DFT results

According to r²SCAN+rVV10, Na2TlCeSe4 (P2/m) has an unsigned on-site spin magnetic moment (Ce, w/ SOC) of 0.75 Bohr magnetons and a net spin magnetic moment including spin–orbit interaction of 0.73 μB per formula unit. At the r2SCAN level, Na3U2HfN6 (C2/m) shows an unsigned on-site spin magnetic moment (U, w/ SOC) of 0.38 Bohr magnetons. At the r²SCAN+rVV10 level, Li4Sc3NpTe8 (R-3m) shows an unsigned on-site spin magnetic moment (Np, w/ SOC) of 3.60 Bohr magnetons and a net spin magnetic moment including spin–orbit interaction of 3.88 μB per formula unit. According to r2SCAN, Zr3Co2Au (P4/mmm) has an unsigned on-site spin magnetic moment (Co, w/ SOC) of 1.57 Bohr magnetons.